DFT (r2SCAN) predicts that CaZn2As2 (space group P-3m1) has a density of 5.12 g/cm³, an energy above competing phases of -95 meV/atom and a cohesive energy of 2.96 eV/atom. When it is measured, the density is 5.06 g/cm³ (CaAl2Si2 type, X-ray density, X-ray diffraction).

DFT (r2SCAN) predicts that Ta3CP (space group Cmcm) (no spin) has a density of 14.02 g/cm³, a cohesive energy of 7.69 eV/atom and a states at Fermi level of 0.475 per eV per atom.

DFT (PBEsol) predicts that Nb2MoB2 (space group P4/mbm) has a density of 8.40 g/cm³, an energy above competing phases of -32 meV/atom and a states at Fermi level of 0.28 per eV per atom.

DFT (r2SCAN) predicts that Rb4CuSi2O7 (space group P-1) has a density of 3.68 g/cm³, an energy above competing phases of 1 meV/atom and a cohesive energy of 4.83 eV/atom.

PBE0 gives Ba3La8EuF32 (space group P1) a density of 5.88 g/cm³ and an energy above competing phases of 19 meV/atom.

DFT (r2SCAN) predicts that kappa-phase Zr9Mo4Fe has a density of 7.42 g/cm³, an energy above competing phases of 38 meV/atom, a cohesive energy of 5.64 eV/atom and a states at Fermi level of 0.94 per eV per atom.

DFT (r2SCAN) predicts that AlMo4Se8 (space group F-43m) has a density of 6.43 g/cm³, an energy above competing phases of 8 meV/atom and a cohesive energy of 4.31 eV/atom.

r2SCAN+rVV10 gives Ca3C3Br2 (space group Cmcm) a density of 3.34 g/cm³, an energy above competing phases of -21 meV/atom and a cohesive energy of 5.16 eV/atom.

DFT (r2SCAN) gives BaInP (space group Pnma) a density of 5.14 g/cm³, an energy above competing phases of -15 meV/atom, a cohesive energy of 3.57 eV/atom and a states at Fermi level of 0.06 per eV per atom.

DFT (r2SCAN) predicts that ordered Nb3In0.5Al0.5 (space group Pm-3) has a density of 8.04 g/cm³, an energy above competing phases of 36 meV/atom, a cohesive energy of 5.69 eV/atom and a states at Fermi level of 1.38 per eV per atom.

DFT (PBEsol) predicts that Sc4TeS2 (space group Cmcm) has a density of 4.48 g/cm³, an energy above competing phases of 17 meV/atom and a states at Fermi level of 0.59 per eV per atom.

r2SCAN+U predicts that LaMoO4 (space group C2/c) has a density of 6.01 g/cm³ and an energy above competing phases of 10 meV/atom.

r2SCAN+rVV10 gives SrAlSiH (space group P3m1) a density of 3.15 g/cm³, an energy above competing phases of -57 meV/atom and a cohesive energy of 3.75 eV/atom.

DFT (r2SCAN) gives BaNi2Al3 (space group P6/mmm) a density of 5.09 g/cm³, an energy above competing phases of 218 meV/atom, a cohesive energy of 4.01 eV/atom and a states at Fermi level of 0.45 per eV per atom.

DFT (r2SCAN) predicts that WRh2Zn (space group P4/mmm) has a density of 13.50 g/cm³, an energy above competing phases of 4 meV/atom, a cohesive energy of 5.43 eV/atom and a states at Fermi level of 0.49 per eV per atom.

r2SCAN+rVV10 gives Ba4BiS2 (space group Cmcm) a density of 5.02 g/cm³, an energy above competing phases of 53 meV/atom, a cohesive energy of 4.30 eV/atom and a states at Fermi level of 0.09 per eV per atom.

r2SCAN+rVV10 predicts that Bi2GeSe4 (space group R-3m) has a density of 7.08 g/cm³, an energy above competing phases of 27 meV/atom and a cohesive energy of 3.21 eV/atom.

DFT (r2SCAN) gives NiV15Si8O56 (space group R3) a density of 2.98 g/cm³, an energy above competing phases of 99 meV/atom and a cohesive energy of 5.86 eV/atom.

DFT (r2SCAN) predicts that SrAu2Al3 (space group C2/m) has a density of 7.67 g/cm³, an energy above competing phases of 25 meV/atom, a cohesive energy of 3.84 eV/atom and a states at Fermi level of 0.37 per eV per atom.

DFT (r2SCAN) predicts that TlCu6S4 (space group I4/mmm) has a density of 6.46 g/cm³, an energy above competing phases of 23 meV/atom, a cohesive energy of 3.65 eV/atom and a states at Fermi level of 0.40 per eV per atom.

DFT (r2SCAN) gives TlPrTe4 (space group P4/nbm) a density of 6.71 g/cm³ and an energy above competing phases of 3 meV/atom.

DFT (r2SCAN) predicts that Li3TlCl6 (space group R3) has a density of 3.42 g/cm³, an energy above competing phases of 11 meV/atom and a cohesive energy of 3.04 eV/atom.

r2SCAN+rVV10 gives BaSiP2 (space group C2/c) a density of 3.80 g/cm³, an energy above competing phases of 55 meV/atom and a cohesive energy of 4.37 eV/atom.

DFT (r2SCAN) gives Zr3Be2B4 (space group C2/m) a density of 5.52 g/cm³, an energy above competing phases of 12 meV/atom, a cohesive energy of 6.28 eV/atom and a states at Fermi level of 0.29 per eV per atom.